B<sub>2</sub>NAs (space group Pm), applied [001]–[010] shear of +3% by PET-MAD-S 1.6 (machine-learned potential) (remark: doubtful: it relaxed to a cell whose proportions differ from the given one's by over 8%) -> energy relative to the unstrained structure 4.988 meV atom⁻¹, stress in shear 5.108 GPa